* diamond cubic Si, complex of Zn at a substitutional site and interstitial O, charge -1, spin 1/2, about Cs symmetry, nucleus: Si with 4 Si at 2.36 to 2.37 Å, 5.56 Å from the atom with the most spin: PBEsol on HSE06 geometries net spin on the atom (in its Voronoi cell) 0.053 electrons
* 4H-CSi, complex of interstitial O and interstitial O, 4H polytype, charge +1, spin 1/2, about Cs symmetry, nucleus: Si with 4 C at 1.81 to 1.89 Å, 1.81 Å from the atom with the most spin, mean of 2 alike: PBEsol on HSE06 geometries (remark: this charge is never the stable one) net spin on the atom (in its Voronoi cell) 0.011 electrons
* beta-N4Si3 (P6_3/m), interstitial Fe, charge 0, spin 1, about S6 symmetry, nucleus: Si with 4 N at 1.73 to 1.74 Å, 4.53 Å from the atom with the most spin, mean of 6 alike: DD-PBE0 on HSE06 geometries net spin on the atom (in its Voronoi cell) -0.002 electrons
* rutile O2Ti, substitutional Cu impurity at the Ti site, charge -2, spin 1/2, about C2h symmetry, nucleus: Ti with 6 O at 1.85 to 2.12 Å, 3.44 Å from the atom with the most spin, mean of 2 alike: HSE06 hybrid DFT net spin on the atom (in its Voronoi cell) 0.008 electrons, net p spin on the atom (in its PAW sphere) 0.001 electrons, net d spin on the atom (in its PAW sphere) 0.009 electrons
* diamond-cubic Ge (Fd-3m), monovacancy, at the measured lattice, charge -1, spin 1/2, about Cs symmetry, nucleus: Ge with 4 Ge at 2.45 to 2.49 Å, 2.49 Å from the atom with the most spin: HSE06 hybrid DFT (remark: probably depends on the cell's size; sensitive to the k-mesh) net spin on the atom (in its Voronoi cell) 0.034 electrons, net s spin on the atom (in its PAW sphere) 0.003 electrons, net p spin on the atom (in its PAW sphere) 0.011 electrons, net d spin on the atom (in its PAW sphere) 0.003 electrons
* monoclinic HfO2, complex of a substitutional F impurity at the O site and interstitial N, charge +1, spin 1/2, on the O site with 3 Hf at a mean 2.08 Å, about C1 symmetry, nucleus: Hf with 6 O at 2.11 to 2.21 Å, 1 N at 2.20 Å and 1 F at 2.26 Å, 2.2 Å from the atom with the most spin: PBEsol on HSE06 geometries (remark: this charge is never the stable one) net spin on the atom (in its Voronoi cell) -0.001 electrons
* wurtzite GaN, substitutional Co impurity at the Ga site, charge 0, spin 2, about Cs symmetry, nucleus: Co with 4 N at 1.94 to 1.96 Å, part of the defect and with the most spin: PBEsol on HSE06 geometries (remark: not a gapped ground state in this method) net spin on the atom (in its Voronoi cell) 2.737 electrons
* monoclinic ZrO2 (P21/c), vacancy of Zr, charge -3, spin 1/2, about C1 symmetry, nucleus: Zr with 7 O at 2.04 to 2.29 Å, 2.06 Å from the atom with the most spin: PBEsol on HSE06 geometries (remark: this charge is never the stable one) net spin on the atom (in its Voronoi cell) -0.012 electrons
* bixbyite In2O3, interstitial N, charge 0, spin 1/2, about C1 symmetry, nucleus: In with 5 O at 2.11 to 2.21 Å and 1 N at 2.40 Å, 2.4 Å from the atom with the most spin: HSE06 hybrid DFT net spin on the atom (in its Voronoi cell) 0.028 electrons, net s spin on the atom (in its PAW sphere) 0.008 electrons, net p spin on the atom (in its PAW sphere) 0.012 electrons, net d spin on the atom (in its PAW sphere) 0.010 electrons
* diamond (C), N at a substitutional site, charge 0, spin 1/2, about C3v symmetry, nucleus: C with 4 C at 1.53 to 1.54 Å, 3.73 Å from the atom with the most spin, mean of 3 alike: r²SCAN on HSE06 geometries net spin on the atom (in its Voronoi cell) 0.010 electrons
* rutile O2Sn, missing Sn atom, charge -2, spin 1, about Ci symmetry, nucleus: Sn with 6 O at 2.06 to 2.08 Å, 3.57 Å from the atom with the most spin, mean of 2 alike: r²SCAN on HSE06 geometries (remark: this charge is never the stable one) net spin on the atom (in its Voronoi cell) -0.001 electrons
* alpha-quartz SiO2 (P3221), Ga on Si's site next to interstitial H, charge -1, spin 1/2, about C1 symmetry, nucleus: Si with 4 O at 1.57 to 1.63 Å, 3.23 Å from the atom with the most spin: r²SCAN on HSE06 geometries (remark: this charge is never the stable one) net spin on the atom (in its Voronoi cell) 0.006 electrons
* B4 OZn, complex of a substitutional N impurity at the O site and interstitial H, charge +1, spin 1/2, about Cs symmetry, nucleus: N with 1 H at 1.03 Å and 3 Zn at 1.98 to 2.30 Å, part of the defect and with the most spin: r²SCAN on HSE06 geometries net spin on the atom (in its Voronoi cell) 0.622 electrons
* zinc-blende AsGa, As on the Ga site, charge +1, spin 1/2, about Td symmetry, nucleus: Ga with 4 As at 2.45 to 2.46 Å, 6.18 Å from the atom with the most spin, mean of 12 alike: PBEsol on HSE06 geometries net spin on the atom (in its Voronoi cell) 0.000 electrons
* HfZrO4 (Pc), Al on Zr's site, polar orthorhombic phase, Hf and Zr in alternate (001) planes, charge 0, spin 1/2, about C1 symmetry, nucleus: Hf with 7 O at 2.01 to 2.35 Å, 2.35 Å from the atom with the most spin: HSE06 hybrid DFT (remark: a lower, rearranged state exists) net spin on the atom (in its Voronoi cell) -0.007 electrons, net d spin on the atom (in its PAW sphere) -0.006 electrons